Crystal, Symmetry, Case, Theory, Remark, Result
cubic CaF2, -, "vacancy on the F sublattice (V(F)), in its lowest form at each charge", DFT (r2SCAN), not checked against measurements, "isotropic principal value of the elastic dipole (positive if it expands the crystal) (charge -1, Fermi level at the valence band top) 4.8 eV"
diamond-cubic Ge, Fd-3m, "interstitial Li, in the lowest form on its migration path", DFT (r2SCAN), this method missed its lab check, "isotropic principal value of the elastic dipole (positive if it expands the crystal) (charge +1, Fermi level at the valence band top) 4.1 eV"
C, Fd-3m, "Mg at a substitutional site (Mg(C)), in its lowest form at each charge", DD-r²SCAN, -, "isotropic principal value of the elastic dipole (positive if it expands the crystal) (charge -2, Fermi level at the valence band top) 32.9 eV"
Si, -, "Mn interstitial (Mn(i)), in its lowest form at each charge", DD-r²SCAN, -, "isotropic principal value of the elastic dipole (positive if it expands the crystal) (charge +2, Fermi level at the valence band top) 6.1 eV"
Ir, -, Pd at a substitutional site (Pd(Ir)), DFT (r2SCAN), the same calculation in PBEsol missed its lab check, isotropic principal value of the elastic dipole (positive if it expands the crystal) 1.2 eV
β-SiC, -, "Ti atom occupying a Si lattice site (Ti(Si)), in its lowest form at each charge", hybrid DFT (HSE06), not checked against measurements, isotropic principal value of the elastic dipole (positive if it expands the crystal) (charge 0) 7.6 eV
Cu, -, Cr at a substitutional site (Cr(Cu)), RPBE, the same calculation in PBEsol missed its lab check, isotropic principal value of the elastic dipole (positive if it expands the crystal) 2.7 eV
Al, -, Re at a substitutional site (Re(Al)), DFT (PBEsol), this method missed its lab check, isotropic principal value of the elastic dipole (positive if it expands the crystal) -4.5 eV
rocksalt TiC, Fm-3m, Ru atom occupying a Ti lattice site (Ru(Ti)), DFT (PBEsol), not checked against measurements, isotropic principal value of the elastic dipole (positive if it expands the crystal) -2.2 eV
As1 Ga1, -, "As-on-Ga antisite (As(Ga)), in its lowest form at each charge", DFT (r2SCAN), -, isotropic principal value of the elastic dipole (positive if it expands the crystal) (charge 0) 5.2 eV
Nb, -, Sb at a substitutional site (Sb(Nb)), DFT (r2SCAN), the same calculation in PBEsol missed its lab check, isotropic principal value of the elastic dipole (positive if it expands the crystal) 2.7 eV
bcc Ta, -, Be at a substitutional site (Be(Ta)), RPBE, the same calculation in PBEsol missed its lab check, isotropic principal value of the elastic dipole (positive if it expands the crystal) -8.1 eV
B2 RuAl, Pm-3m, Mg on Ru's site, DFT (r2SCAN), not checked against measurements, isotropic principal value of the elastic dipole (positive if it expands the crystal) 8.0 eV
Mg1 O1, -, "F interstitial (F(i)), in the lowest form on its migration path", hybrid DFT (HSE06), not checked against measurements, "isotropic principal value of the elastic dipole (positive if it expands the crystal) (charge -1, Fermi level at the valence band top) 20.2 eV"
NiSi2, Fm-3m, N on Si's site, RPBE, not checked against measurements, isotropic principal value of the elastic dipole (positive if it expands the crystal) -6.9 eV
face-centered cubic Co, -, S at a substitutional site (S(Co)), RPBE, this method missed its lab check, isotropic principal value of the elastic dipole (positive if it expands the crystal) 1.2 eV